{"formula": "titanium nitride bromide", "sg": "No. 166", "case": "-3% uniaxial strain along [11-20], other dimensions held", "xc": "optB88-vdW", "strain energy [meV/atom]": 8.067, "uniaxial stress (tension positive) [GPa]": -5.455}
{"formula": "CdAgSeF", "sg": "No. 129", "case": "on the lattice of AgPbSeF", "xc": "N12", "calculated band gap [eV]": 0.00}
{"formula": "Be2Cd2STe3", "sg": "No. 156", "xc": "r²SCAN", "direction-averaged hole mass mh (harmonic mean) [m₀]": 0.344}
{"formula": "LiRh2Si", "sg": "Fm-3m", "xc": "HISS", "V/N [Å³ per atom]": 11.6}
{"formula": "Hg4SiGe3Se4", "sg": "Cm", "xc": "GGA-PBEsol", "largest normal-mode wavenumber at the simulation cell's Brillouin-zone center [cm-1]": 261.3}
{"formula": "Sn2LaKO6", "sg": "No. 44", "xc": "PBEsol+U", "calculated smallest direct gap [eV]": 1.869}
{"formula": "Au2BrI", "sg": "P-421m", "xc": "rVV10", "elastic modulus C13 [GPa]": 17.50, "elastic modulus C33 [GPa]": 28.13, "elastic modulus C44 [GPa]": 8.57, "Poisson's ratio (Hill)": 0.346}
{"formula": "Mn4TiSc", "sg": "No. 216", "case": "-1% biaxial strain in the (111) plane", "xc": "PET-OMat-S (machine-learned potential)", "V/N [Å³ per atom]": 13.2}